{"compound": "CuGaGeHf", "space_group": "P4/nmm, No. 129", "method": "r2SCAN", "imaginary part of the dielectric constant due to interband transitions at 3 eV": 17, "imaginary part of the dielectric constant due to interband transitions at 5 eV": 12}
{"compound": "Cl₅MoTl", "space_group": "P1̄, No. 2", "method": "r²SCAN+U+rVV10 shifted to the HSE06 gap", "RI at 589 nm (close to the ab-plane normal)": 2.10, "refractive index at 589 nm for light polarized at 7° to a": 2.40, "refractive index n for 589 nm light polarised nearly perpendicular to (010)": 2.46}
{"compound": "Ba2SrMg3", "space_group": "P4/mmm", "method": "r2SCAN", "N(E_F) [per eV per atom]": 0.75}
{"compound": "Au₄BiMg₅", "space_group": "P4/mmm, No. 123", "method": "r2SCAN", "unscreened Drude ħω_p [eV]": 7.60, "smallest principal value of unscreened ħω_p [eV]": 6.42, "energy of the lowest plasmon mode [eV]": 9.43, "localized surface plasmon resonance quality factor −ε_1/ε_2 at 633 nm": 1.9, "α_s (opaque sample) [%]": 15, "VLT (10 nm film) [%]": 25}